DFT results

Calculations on Mg4TeSe3 (space group R3m) with r2SCAN yield a powder SHG coefficient of 4.04 pm/V, a d_max for E(2ω) ∥ E(ω) of 5.55 pm/V and a Miller coefficient of 0.096 pm/V. Calculations on Ba(NH3)2(BH4)2 (space group #30) with r2SCAN yield a powder SHG coefficient of 0.13 pm/V, a d_max for E(2ω) ∥ E(ω) of 0.19 pm/V and a Miller coefficient of 0.040 pm/V. With r2SCAN, we obtain for BaAu2GeS4 (space group #23) a powder SHG coefficient of 11.9 pm/V, a d_max for E(2ω) ∥ E(ω) of 16.2 pm/V and a Miller coefficient of 0.082 pm/V. With r2SCAN, we obtain for Mg2InTaO6 (space group R3) a powder SHG coefficient of 2.57 pm/V, a d_max for E(2ω) ∥ E(ω) of 5.02 pm/V and a Miller coefficient of 0.099 pm/V. Calculations on In3AlP4 (space group P-43m) with r2SCAN yield a powder SHG coefficient of 38.9 pm/V, a d_max for E(2ω) ∥ E(ω) of 53.2 pm/V, a n of 2.987 and a Miller coefficient of 0.078 pm/V. Calculations on BaPd(IO3)4 (space group #1) with r2SCAN yield a powder SHG coefficient of 7.31 pm/V, a d_max for E(2ω) ∥ E(ω) of 16.1 pm/V and a Miller coefficient of 0.305 pm/V. With r2SCAN, we obtain for MgInGaTe4 (space group #82) a powder SHG coefficient of 64.0 pm/V, a d_max for E(2ω) ∥ E(ω) of 87.4 pm/V and a Miller coefficient of 0.207 pm/V. Calculations on Zn4P6N12Se (space group #217) with r2SCAN yield a powder SHG coefficient of 2.59 pm/V, a d_max for E(2ω) ∥ E(ω) of 3.54 pm/V, a n of 2.074 and a Miller coefficient of 0.072 pm/V.